Computed values

compound; space group; system; functional; result
tetragonal Ru2Al3(001); I4/mmm; 14.3 Å thin film; DFT (LDA); work function 3.45 eV
rhombohedral InGaO2; R3m; two-dimensional (2D) nanosheet, 1L nanosheet; DFT (LDA); cleavage energy 0.39 J/m2
hexagonal CsRbZn2Br6; P-6m2; -; PET-OMat-S (machine-learned potential); energy of formation -1.36 eV/atom
tetragonal MgSn3O4; I4mm; -; vdW-DF-C09; computed band gap 1.37 eV